Compound, Case, Theory, Remark, Result
Hf-alloyed BaZrO₃ perovskite with 2 Hf on the Zr sublattice per 8 formula units, "one quasi-random cell, stress-free, space group Cmcm", r2SCAN+rVV10, not checked against measurements; its symmetry isn't settled, average length of the bonds to barium 2.960 Å; shortest Ba bond length 2.930 Å; effective coordination number (ECN) of barium 12.0; maximum atomic displacement of Ba relative to its ideal position 0.01 Å; average length of the bonds to hafnium 2.087 Å; shortest Hf bond length 2.083 Å
perovskite-type BaTiO₃ in which lanthanum replaces 1 of the barium atoms and scandium replaces 1 of the titanium atoms in 8 formula units, "one quasi-random cell, stress-free, space group R3m", r2SCAN+rVV10, not checked against measurements, average length of the bonds to barium 2.841 Å; shortest Ba bond length 2.762 Å; effective coordination number (ECN) of barium 11.9; maximum atomic displacement of Ba relative to its ideal position 0.09 Å; average length of the bonds to lanthanum 2.716 Å; shortest La bond length 2.567 Å